DFT results

Crystal; Symmetry; Case; Method; Remark; Result
LaLuO₆Y₂; Cm; -0.75% biaxial strain in the (100) plane; GGA-PBE; doubtful; hole eff. mass (directional harmonic avg.) 3.663 m_0
Bi₃CoTb; Pbcm; -; GGA-PBE; -; volume 25.6 Å³ per atom
δ-H₂Ti; Fm3̄m; -; r²SCAN; -; "density of states within about 0.2 eV of the Fermi energy 0.556 states/eV per atom; average band velocity magnitude at EF 1.972 10⁵ m/s"
ordered Sc₀.₄In₀.₄Al₀.₂N; I4mm; +1.6% uniaxial strain along [001]; PET-OMat-S (machine-learned potential); -; "strain energy per atom 1.532 meV/atom; uniaxial tensile stress (negative in compression) 2.552 GPa"
ordered ZnS₀.₅Se₀.₅; P3m1; +0.75% uniaxial strain along [11-20]; GGA-PBE; -; "strain energy per atom 0.264 meV/atom; uniaxial tensile stress (negative in compression) 0.581 GPa"
MgZn2O3; Cmc21; -; PET-MAD-S 1.6 (machine-learned potential); -; volume 11.8 Å³ per atom
BrCl₂K₃; P6̄m2; -; GGA-PBE; -; static dielectric constant 5.8
AlLa₂Se₆Ti; P4/mmm; -; GGA-PBEsol; -; formation energy from the elements -1.23 eV atom⁻¹
MoReSe₈W₂; P3m1; -; GGA-PBE; -; magnetization M 0.03 μ_B/atom
Cu₃In₂Ni₃; R3̄m; -; GGA-PBE; -; volume 13.7 Å³ per atom
Bi₂SSbTe₂; P3̄m1; -; DFT-LDA; -; lowest zone-center optical phonon frequency (negative if imaginary) 54.36 1/cm
LaO₄Ta; P4̄m2; -; DFT-LDA; -; formation energy from the elements -3.34 eV atom⁻¹